We ran a fit to the RPA's screening (on r2SCAN's bands) on lanthanum orthotantalate (LaTaO4) in Cmc2_1 and found that its inverse screening length is 1.40 Å⁻¹.
We ran a fit to the RPA's screening (on r2SCAN's bands) on Ag2BeSnS4 in I-4 and found that its inverse screening length is 1.27 Å⁻¹.
We ran a fit to the RPA's screening (on r2SCAN's bands) on ordered ZnSe0.5S0.5 in P-4m2 and found that its inverse screening length is 1.26 Å⁻¹.
When Na2AgSc3Se6 in P-31m is calculated with a fit to the RPA's screening (on r2SCAN's bands), the inverse screening length is 1.24 Å⁻¹.
We ran a fit to the RPA's screening (on r2SCAN's bands) on monoclinic aluminium niobate and found that its inverse screening length is 1.39 Å⁻¹.
When K6ZnS4 in P6_3mc is calculated with a fit to the RPA's screening (on r2SCAN's bands), the inverse screening length is 1.19 Å⁻¹.
We ran a fit to the RPA's screening (on r2SCAN's bands) on Ba3In2O6 in I4/mmm and found that its inverse screening length is 1.34 Å⁻¹.
When tetragonal calcium tungsten oxide is calculated with a fit to the RPA's screening (on r2SCAN's bands), the inverse screening length is 1.42 Å⁻¹.
We ran a fit to the RPA's screening (on r2SCAN's bands) on BaAg2SiS4 in I222 and found that its inverse screening length is 1.29 Å⁻¹.
We ran a fit to the RPA's screening (on r2SCAN's bands) on Hf3SiO8 in P-43m and found that its inverse screening length is 1.52 Å⁻¹.
When Ca2CdSb2 in Pnma is calculated with a fit to the RPA's screening (on r2SCAN's bands), the inverse screening length is 1.16 Å⁻¹.
We ran a fit to the RPA's screening (on r2SCAN's bands) on double perovskite barium magnesium tungstate in Fm-3m and found that its inverse screening length is 1.44 Å⁻¹.